With PET-OMAD-S (machine-learned potential), we obtain for Sc2TiNbGe2 (P-4m2) a modulus of rigidity (Hill average) of 41.91 GPa, a VRH Young's modulus of 109.9 GPa, an elastic stiffness coefficient c$_{11}$ of 121.2 GPa, an elastic stiffness coefficient c$_{12}$ of 99.11 GPa, an elastic stiffness coefficient c$_{13}$ of 59.65 GPa and an elastic stiffness coefficient c$_{33}$ of 198.8 GPa. Calculations on SrPdPb$_{3}$ (I4mm, No. 107) with DFT (PBEsol) yield a modulus of rigidity (Hill average) of 5.47 GPa, a VRH Young's modulus of 15.88 GPa, an elastic stiffness coefficient c$_{11}$ of 58.58 GPa, an elastic stiffness coefficient c$_{12}$ of 51.62 GPa, an elastic stiffness coefficient c$_{13}$ of 50.24 GPa and an elastic stiffness coefficient c$_{33}$ of 66.50 GPa. Calculations on ordered ZnSe$_{0.5}$Te$_{0.5}$ (R3m, No. 160) with DFT (PBEsol) yield a modulus of rigidity (Hill average) of 25.80 GPa, a VRH Young's modulus of 67.17 GPa, an elastic stiffness coefficient c$_{11}$ of 96.34 GPa, an elastic stiffness coefficient c$_{12}$ of 38.58 GPa and an elastic stiffness coefficient c$_{13}$ of 33.36 GPa. Calculations on Rb$_{2}$MgH$_{4}$ (I4/mmm, No. 139) (with the lattice vectors of Cs$_{2}$MgH$_{4}$) with MACE-MPA-0 (machine-learned potential) yield a modulus of rigidity (Hill average) of 12.16 GPa, a VRH Young's modulus of 28.62 GPa, an elastic stiffness coefficient c$_{11}$ of 29.39 GPa, an elastic stiffness coefficient c$_{12}$ of 5.95 GPa, an elastic stiffness coefficient c$_{13}$ of 7.49 GPa and an elastic stiffness coefficient c$_{33}$ of 32.24 GPa. Calculations on PdCo3 (P-6m2) with MACE-MPA-0 (machine-learned potential) yield a modulus of rigidity (Hill average) of 86.74 GPa, a VRH Young's modulus of 225.9 GPa, an elastic stiffness coefficient c$_{11}$ of 322.9 GPa, an elastic stiffness coefficient c$_{12}$ of 147.2 GPa, an elastic stiffness coefficient c$_{13}$ of 104.4 GPa and an elastic stiffness coefficient c$_{33}$ of 354.9 GPa. With SevenNet-l3i5 (machine-learned potential), we obtain for Co$_{2}$Fe$_{2}$Ni$_{3}$ (Cm, No. 8) a modulus of rigidity (Hill average) of 79.33 GPa, a VRH Young's modulus of 207.4 GPa, a Poisson's ratio from the Hill-averaged bulk and shear moduli of 0.307, a longitudinal sound velocity v$_{l}$ (polycrystalline) of 5.672 km/s, a polycrystalline transverse sound velocity of 2.992 km/s and a Debye temperature from elastic constants of 449.7 K. Calculations on NaAg3HfTe4 (P-43m) with MACE-MPA-0 (machine-learned potential) yield a modulus of rigidity (Hill average) of 4.59 GPa, a VRH Young's modulus of 12.99 GPa, an elastic stiffness coefficient c$_{11}$ of 36.94 GPa, an elastic stiffness coefficient c$_{12}$ of 20.66 GPa, an elastic stiffness coefficient c$_{44}$ of 3.06 GPa and a Poisson's ratio from the Hill-averaged bulk and shear moduli of 0.417. Calculations on Nb$_{4}$GaC$_{3}$ (P6$_{3}$/mmc, No. 194) with PET-MAD-S 1.6 (machine-learned potential) yield a modulus of rigidity (Hill average) of 111.2 GPa, a VRH Young's modulus of 281.1 GPa, an elastic stiffness coefficient c$_{11}$ of 321.8 GPa, an elastic stiffness coefficient c$_{12}$ of 121.7 GPa, an elastic stiffness coefficient c$_{13}$ of 139.2 GPa and an elastic stiffness coefficient c$_{33}$ of 345.1 GPa. With PET-OMat-S (machine-learned potential), we obtain for Mn$_{3}$Ni$_{5}$ (Cmmm, No. 65) a modulus of rigidity (Hill average) of 69.85 GPa, a VRH Young's modulus of 183.4 GPa, a Poisson's ratio from the Hill-averaged bulk and shear moduli of 0.313, a longitudinal sound velocity v$_{l}$ (polycrystalline) of 5.622 km/s, a polycrystalline transverse sound velocity of 2.935 km/s and a Debye temperature from elastic constants of 430.2 K. With MACE-MPA-0 (machine-learned potential), we obtain for ordered NiSi$_{1.5}$Ge$_{0.5}$ (Pn$\bar{3}$m, No. 224) a modulus of rigidity (Hill average) of 42.89 GPa, a VRH Young's modulus of 116.8 GPa, an elastic stiffness coefficient c$_{11}$ of 199.4 GPa, an elastic stiffness coefficient c$_{12}$ of 112.1 GPa, an elastic stiffness coefficient c$_{44}$ of 42.41 GPa and a Poisson's ratio from the Hill-averaged bulk and shear moduli of 0.362. With PET-OMAD-S (machine-learned potential), we obtain for K2InAsI6 (R3) a modulus of rigidity (Hill average) of 6.06 GPa, a VRH Young's modulus of 15.79 GPa, an elastic stiffness coefficient c$_{11}$ of 21.95 GPa, an elastic stiffness coefficient c$_{12}$ of 11.13 GPa, an elastic stiffness coefficient c$_{13}$ of 9.66 GPa and an elastic stiffness coefficient c$_{33}$ of 16.43 GPa. Calculations on ordered Zr$_{0.5}$Ti$_{0.5}$WC$_{2}$ (C2/m, No. 12) with PET-OMAD-S (machine-learned potential) yield a modulus of rigidity (Hill average) of 178.1 GPa, a VRH Young's modulus of 441.8 GPa, a Poisson's ratio from the Hill-averaged bulk and shear moduli of 0.241, a longitudinal sound velocity v$_{l}$ (polycrystalline) of 6.956 km/s, a polycrystalline transverse sound velocity of 4.065 km/s and a Debye temperature from elastic constants of 609.3 K.